amorphous Ga-Zn mixed oxide with a molar Ga-to-Zn ratio of 5:1, Ga atom (bonded to 5 O; 2.53 Å from the defect) at interstitial H (charge +1; as a hydroxyl; nearest metals Ga at 2.4 Å, Ga at 2.5 Å, Ga at 2.9 Å, Ga at 3.0 Å and Ga at 3.0 Å) by LAK on r2SCAN geometries (remark: such values missed their lab check; a learned potential made the glass) -> ⁷¹Ga quadrupolar coupling constant C_Q -12.8 MHz
amorphous In-Ga mixed oxide with a molar In-to-Ga ratio of 1:1, Ga atom (bonded to 6 O; 3.64 Å from the defect) at interstitial H (charge -1; as a hydroxyl; nearest metals In at 2.4 Å, Ga at 2.6 Å, In at 2.8 Å, Ga at 3.1 Å and Ga at 3.3 Å) by r²SCAN (remark: such values missed their lab check; a learned potential made the glass; metals trap two of the electrons, and in HSE06 such forms are almost never as stable as charge +1) -> ⁷¹Ga quadrupolar coupling constant C_Q -23.1 MHz, EFG asymmetry parameter η 0.21
amorphous In-Ga mixed oxide with a molar In-to-Ga ratio of 1:5, Ga atom (bonded to 4 O at 1.82 to 1.90 Å), defect-free, quenched sample 3 by HSE06 on r2SCAN geometries (remark: such values missed their lab check; a learned potential made the glass) -> ⁷¹Ga quadrupolar coupling constant C_Q 11.0 MHz
amorphous Ga-Zn oxide (Ga:Zn = 1:1), Ga atom (bonded to 5 O at 1.85 to 2.03 Å), defect-free, quenched sample 5 by r²SCAN (remark: such values missed their lab check; a learned potential made the glass) -> ⁷¹Ga quadrupolar coupling constant C_Q -15.0 MHz, EFG asymmetry parameter η 0.36
amorphous InGaZnO_x (In/Ga/Zn molar ratio 2/3/1), Ga atom (bonded to 4 O; 3.49 Å from the defect) at an O vacancy (charge 0; the missing O was bonded to 1 In and 2 Ga; nearest metals Ga at 1.7 Å, Ga at 1.8 Å, In at 2.6 Å, In at 3.2 Å and Zn at 3.5 Å) by r²SCAN (remark: such values missed their lab check; a learned potential made the glass) -> ⁷¹Ga quadrupolar coupling constant C_Q 27.1 MHz, EFG asymmetry parameter η 0.62
amorphous InGaZnO_x (In/Ga/Zn molar ratio 1/1/2), Ga atom (bonded to 4 O; 3.46 Å from the defect) at an O vacancy holding one H (charge -1; as H on metal; the missing O was bonded to 2 Ga and 1 Zn; nearest metals Ga at 1.5 Å, Ga at 1.7 Å, Zn at 2.1 Å, Zn at 3.2 Å and Zn at 3.4 Å) by LAK on r2SCAN geometries (remark: such values missed their lab check; a learned potential made the glass; metals trap two of the electrons, and in HSE06 such forms are almost never as stable as charge +1) -> ⁷¹Ga quadrupolar coupling constant C_Q 11.2 MHz
amorphous In-Ga-Zn oxide (In:Ga:Zn = 2:1:3), Ga atom (bonded to 4 O; to 5 O without the defect; 2.61 Å from the defect) at interstitial H (charge -1; as a hydroxyl; nearest metals Zn at 2.4 Å, Ga at 2.5 Å, Ga at 2.5 Å, Ga at 2.6 Å and Zn at 3.3 Å) by r²SCAN (remark: such values missed their lab check; a learned potential made the glass; metals trap two of the electrons, and in HSE06 such forms are almost never as stable as charge +1; includes a lasting rearrangement of the glass) -> ⁷¹Ga quadrupolar coupling constant C_Q -11.4 MHz, EFG asymmetry parameter η 0.89
amorphous In-Ga-Zn oxide (In:Ga:Zn = 1:4:1), Ga atom (bonded to 4 O at 1.79 to 1.91 Å), defect-free, quenched sample 5 by HSE06 on r2SCAN geometries (remark: such values missed their lab check; a learned potential made the glass) -> ⁷¹Ga quadrupolar coupling constant C_Q -20.0 MHz
Ga2O3 (amorphous), Ga atom (bonded to 4 O; 3.67 Å from the defect) at an O vacancy with one H 2.4 Å away (charge -1; as H on metal; the missing O was bonded to 4 Ga; the metals nearest to the vacant site are Ga at 1.2 Å, Ga at 1.5 Å, Ga at 3.2 Å, Ga at 3.4 Å and Ga at 3.4 Å) by r²SCAN (remark: such values missed their lab check; a learned potential made the glass; metals trap two of the electrons) -> ⁷¹Ga quadrupolar coupling constant C_Q 15.1 MHz, EFG asymmetry parameter η 0.76
amorphous Ga-Zn mixed oxide with a molar Ga-to-Zn ratio of 1:2, Ga atom (with a share of the trapped electrons; neighbours O at 1.86, 1.92 and 1.96 Å; nearest metal Ga at 2.48 Å; 1.73 Å from the defect) at an O vacancy (charge 0; the missing O was bonded to 3 Ga; nearest metals Ga at 1.4 Å, Ga at 1.7 Å, Ga at 2.4 Å, Zn at 3.4 Å and Zn at 3.7 Å) by LAK on r2SCAN geometries (remark: such values missed their lab check; a learned potential made the glass; includes a lasting rearrangement of the glass; the sign means little, as η is near 1) -> ⁷¹Ga quadrupolar coupling constant C_Q 23.1 MHz, EFG asymmetry parameter η 0.96
amorphous InGaZnO_x (In/Ga/Zn molar ratio 1/3/2), Ga atom (bonded to 4 O; 2.88 Å from the defect) at an O vacancy (charge 0; the missing O was bonded to 2 Ga and 1 Zn; nearest metals Ga at 1.5 Å, Ga at 1.5 Å, Zn at 2.0 Å, Ga at 2.9 Å and Zn at 3.5 Å) by LAK on r2SCAN geometries (remark: such values missed their lab check; a learned potential made the glass) -> ⁷¹Ga quadrupolar coupling constant C_Q 23.7 MHz
amorphous InGaZnO_x (In/Ga/Zn molar ratio 4/1/1), Ga atom (bonded to 4 O; 2.72 Å from the defect) at interstitial H (charge +1; as a hydroxyl; nearest metals Ga at 2.7 Å, Ga at 2.7 Å, In at 2.8 Å, In at 2.8 Å and In at 3.0 Å) by HSE06 on r2SCAN geometries (remark: such values missed their lab check; a learned potential made the glass) -> ⁷¹Ga quadrupolar coupling constant C_Q 16.7 MHz
amorphous InGaZnO_x (In/Ga/Zn molar ratio 1/3/6), Ga atom (bonded to 4 O; 3.68 Å from the defect) at an O vacancy with one H 2.4 Å away (charge -1; as H on metal; the missing O was bonded to 2 In, 1 Ga and 1 Zn; the metals nearest to the vacant site are In at 1.7 Å, Ga at 1.9 Å, Zn at 2.3 Å, In at 2.6 Å and Zn at 3.4 Å) by r²SCAN (remark: such values missed their lab check; a learned potential made the glass; it may ionize in a larger cell; metals trap two of the electrons, and in HSE06 such forms are almost never as stable as charge +1) -> ⁷¹Ga quadrupolar coupling constant C_Q -14.2 MHz, EFG asymmetry parameter η 0.77
amorphous In-Ga oxide (In:Ga = 1:2), Ga atom (bonded to 4 O; 3.01 Å from the defect) at interstitial H (charge -1; as H on metal; nearest metals Ga at 1.5 Å, Ga at 2.5 Å, Ga at 3.0 Å, Ga at 3.1 Å and Ga at 3.3 Å) by r²SCAN (remark: such values missed their lab check; a learned potential made the glass; usually not the lowest form at this charge; the sign means little, as η is near 1) -> ⁷¹Ga quadrupolar coupling constant C_Q 20.4 MHz, EFG asymmetry parameter η 0.91
amorphous In-Ga mixed oxide with a molar In-to-Ga ratio of 3:1, Ga atom (bonded to 5 O; 3.61 Å from the defect) at an O vacancy (charge 0; the missing O was bonded to 3 In; nearest metals In at 1.6 Å, In at 2.2 Å, In at 2.6 Å, In at 2.8 Å and Ga at 3.0 Å) by HSE06 on r2SCAN geometries (remark: such values missed their lab check; a learned potential made the glass) -> ⁷¹Ga quadrupolar coupling constant C_Q 23.3 MHz
low-density non-crystalline InGaZnO4 (mass density 5.53 g/cm³), Ga atom (bonded to 4 O; 2.91 Å from the defect) at an O vacancy with one H 2.7 Å away (charge -1; as H on metal; the missing O was bonded to 1 Ga and 2 Zn; the metals nearest to the vacant site are Ga at 1.4 Å, Zn at 1.8 Å, Ga at 2.9 Å, Zn at 3.4 Å and Ga at 3.7 Å) by r²SCAN (remark: such values missed their lab check; a learned potential made the glass; metals trap two of the electrons, and in HSE06 such forms are almost never as stable as charge +1) -> ⁷¹Ga quadrupolar coupling constant C_Q -8.7 MHz, EFG asymmetry parameter η 0.73
amorphous InGaZnO_x (In/Ga/Zn molar ratio 1/2/1), Ga atom (bonded to 4 O; 3.59 Å from the defect) at an O vacancy holding two H (charge 0; as two H on metals; the missing O was bonded to 1 In, 1 Ga and 1 Zn; nearest metals Zn at 1.8 Å, Ga at 2.1 Å, In at 2.6 Å, Ga at 3.1 Å and Ga at 3.2 Å) by HSE06 on r2SCAN geometries (remark: such values missed their lab check; a learned potential made the glass; the sign means little, as η is near 1) -> ⁷¹Ga quadrupolar coupling constant C_Q 11.7 MHz
amorphous Ga-Zn oxide (Ga:Zn = 2:1), Ga atom (bonded to 4 O at 1.78 to 1.92 Å), defect-free, quenched sample 6 by HSE06 on r2SCAN geometries (remark: such values missed their lab check; a learned potential made the glass) -> ⁷¹Ga quadrupolar coupling constant C_Q -31.2 MHz
amorphous InGaZnO_x (In/Ga/Zn molar ratio 5/1/6), Ga atom (bonded to 4 O; 3.09 Å from the defect) at interstitial H (charge -1; as a hydroxyl; nearest metals Zn at 2.4 Å, Zn at 2.4 Å, In at 2.6 Å, In at 2.7 Å and Ga at 3.1 Å) by LAK on r2SCAN geometries (remark: such values missed their lab check; a learned potential made the glass; it may ionize in a larger cell; metals trap two of the electrons, and in HSE06 such forms are almost never as stable as charge +1) -> ⁷¹Ga quadrupolar coupling constant C_Q 20.8 MHz
amorphous InGaZnO_x (In/Ga/Zn molar ratio 3/1/1), Ga atom (bonded to 4 O; 3.13 Å from the defect) at interstitial H (charge -1; as a hydroxyl; nearest metals Ga at 2.4 Å, Zn at 2.5 Å, In at 2.6 Å, In at 2.8 Å and In at 2.9 Å) by HSE06 on r2SCAN geometries (remark: such values missed their lab check; a learned potential made the glass; it may ionize in a larger cell; metals trap two of the electrons, and in HSE06 such forms are almost never as stable as charge +1; includes a lasting rearrangement of the glass) -> ⁷¹Ga quadrupolar coupling constant C_Q -12.8 MHz
amorphous In-Ga-Zn oxide (In:Ga:Zn = 3:2:1), Ga atom (bonded to 5 O at 1.85 to 2.15 Å), defect-free, quenched sample 6 by HSE06 on r2SCAN geometries (remark: such values missed their lab check; a learned potential made the glass) -> ⁷¹Ga quadrupolar coupling constant C_Q -5.9 MHz